## zinc-blende ZnS (F-43m), Se_S defect, at the chemical-potential limit giving the lowest formation energy, Δμ(Se) = -1.7 eV, Δμ(S) = -1.97 eV (elemental references)
r²SCAN with HSE06 band edges results
remark: not checked against measurements
formation energy (charge +2, Fermi level at VBM): 0.95 eV
formation energy (charge 0, Fermi level at VBM): 0.07 eV
ΔHf (EF = E_VBM + Eg/2): 0.07 eV

## indium(III) antimonide-I, Bi_In defect
DD-RSH-CAM results
remark: a further charge may be stable; this method missed its lab check
lower limit of the stable charge states: 0.00 e

## reaction Cu(cyclo[CCHCHCHCH])(P(CH3)3)* → Cu(P(CH3)3)* + cyclo[CCHCHCHCH]* on Al-terminated θ-CuAl2(001)
r²SCAN+rVV10//rev-vdW-DF2 results
remark: this method puts whole depositions too far uphill
ΔE_rxn (species adsorbed separately): -0.88 eV

## InAl3P4 (P-43m), Gd_In defect, alloy with ordered site occupancies
r²SCAN results
minimum Gd–P interatomic distance in charge state 0: 2.68 Å
off-center displacement of Gd (charge state 0): 0.02 Å

## Ni(CH2CHCH2)2(g) + 3 Al(CH3)3(g) + 5/2 H2(g) → NiAl(s) + 2 Al(CH2CHCH2)(CH3)2(g) + 5 CH4(g)
ωB97M(2) with measured sublimation enthalpies and rev-vdW-DF2's formation energy of the solid results
remark: the same calculation in ωB97M-V missed its lab check
enthalpy of reaction at 298 K: -3.82 eV

## a-In–Ga–Zn–O with cation ratio In:Ga:Zn = 1:1:4, Zn atom (neighbours O at 1.91, 2.04 and 2.16 Å; H at 1.65 Å; nearest metal Zn at 2.76 Å; 1.65 Å from the defect) at an O vacancy with one H 2.1 Å away (charge -1; as H on metal; the missing O was bonded to 1 Ga and 2 Zn; the metals nearest to the vacant site are Ga at 1.5 Å, Zn at 1.6 Å, Zn at 1.9 Å, Ga at 3.3 Å and Zn at 3.4 Å)
HSE06 ΔSCF on r²SCAN geometries results
remark: not checked against measurements; a learned potential made the glass; it may ionize in a larger cell; metals trap two of the electrons, and in HSE06 such forms are almost never as stable as charge +1; without the cell's charged background, about 0.2 eV higher per unit of positive charge
core-electron binding energy shift ΔCEBE of Zn 2p from the Zn mean in the defect-free film: 0.02 eV

## the reaction Si3H8* → SiH3SiHSiH3* + H* on Si-terminated TiSi(210) (axes b < c < a)
harmonic transition-state theory on RPBE//rev-vdW-DF2 results
remark: an adsorbate has partly split; it probably has a faster way to split
log10(k_rev/s⁻¹) at 300 °C, per site at unit coverages: 6.0

## bare bixbyite In2O3(111) slab, etch step *OH + *OH → *O + H2O(g) (H2O forming from OH and a neighbouring OH; once the site has reacted with 2 HBr), 1.78 nm² supercell
HSE06-D3(BJ)//r²SCAN+rVV10 results
remark: not checked against measurements; the initial surface may have a lower form; the product is barely a minimum
ΔE (adsorbed products, before desorption): 1.49 eV

## aqueous cleavage of the Zn-O bond of Zn(OH)(H2O)2-OZn(OH)(H2O)2 (a cluster model of an oxide of In, Ga, Zn or Sn, such as IGZO or ITO) by NH2OH (by its O), alternative path (not the lowest found) with the incoming ligand adding to the metal first, 3 extra explicit waters, 1 M etchant
LC-ωPBE-D3(BJ)/SMD//B3LYP-D4 results
remark: this method missed its lab check; the metal has fewer neighbors than in many solids, so may react far more easily than its film; the metal may hold too few waters; ωB97M-V's barriers on metals are below measured ones; forms with a further bridge, which can be much lower, were left out
Gibbs energy of activation at 25 °C taken as the largest increase from the reactants or any preceding minimum: 34.2 kJ mol⁻¹

## HfCl2F2 + HF → HfClF3 + HCl (gas-phase protonolysis)
PBE0-D3(BJ)//ωB97X-D3(BJ) results
remark: the same calculation in ωB97M-V missed its lab check on transition metals' reaction enthalpies
ΔH_rxn at 298 K: -18.5 kJ mol⁻¹

## amorphous Ga-Zn oxide (Ga:Zn = 2:1), O atom (bonded to 3 Ga; 3.23 Å from the defect) at an O vacancy (charge 0; the missing O was bonded to 2 Ga and 1 Zn; nearest metals Ga at 1.5 Å, Ga at 1.6 Å, Zn at 3.3 Å, Ga at 3.3 Å and Ga at 3.5 Å)
r²SCAN results
remark: such values missed their lab check; a learned potential made the glass; the sign means little, as η is near 1
¹⁷O quadrupolar coupling constant C_Q: 4.77 MHz
EFG asymmetry parameter η: 0.95

## a-In–Ga–Zn–O with cation ratio In:Ga:Zn = 3:2:1, O atom (bonded to 2 In and 1 Ga; 3.30 Å from the defect) at an O vacancy holding one H (charge -1; as H on metal; the missing O was bonded to 2 In and 1 Ga; nearest metals Ga at 1.9 Å, In at 2.3 Å, In at 2.3 Å, In at 3.3 Å and In at 3.5 Å)
r²SCAN results
remark: not checked against measurements; a learned potential made the glass; it may ionize in a larger cell; metals trap two of the electrons, and in HSE06 such forms are almost never as stable as charge +1; without the cell's charged background, about 0.2 eV higher per unit of positive charge; with the core hole its sign may differ
initial-state O 1s core-level shift (CLS) from the mean O binding energy in the defect-free film: -0.68 eV
initial-state contribution to the O 1s binding energy shift, referenced to the same atom with no defect present: 0.24 eV

## O vacancy near the interface of HfO2/SiO2 on Si(001) (model 2), 2.4 Å into a-SiO2 from interface 3, where SiO2 meets HfO2 (second interface), site with 2 bonds to Si
TASK results
remark: one site in one model; one charge is only metastable; the same calculation in HSE06 missed its lab check
thermodynamic transition level ε(+2/0) relative to the Si valence band maximum: -1.03 eV

## gaseous CBrI, name: bromoiodomethylene
binary-encounter-Bethe (BEB) theory on G0W0 levels//ωB97X-D3(BJ) results
remark: not checked against measurements
E(σ_max) for electron-impact ionization: 59 eV

## rutile titania (P42/mnm), Pt_Ti defect, overall spin moment 2 μB when the defect charge is +2, 1 μB when it is +1
HISS results
remark: the spin is unsure; the carrier changes its orbital on the way; depends on the cell's size; such barriers missed their lab check, and real ones can be far lower
electron capture barrier from Marcus theory (initial charge state +2): 1.08 eV

## single Mo adatom at a B step (with a triangular microfacet) of fcc Co(111)
transition-state theory on RPBE results
remark: the same calculation in r2SCAN+rVV10 missed its lab check on barriers; the adatom is metastable, as it's lower once it enters or rearranges the surface; functionals disagree on its spin; the prefactor is assumed, and may be tenfold off
kex,down per path (T = 25 °C): 7.3e+10 s⁻¹
kex,down per path (T = 100 °C): 1.6e+11 s⁻¹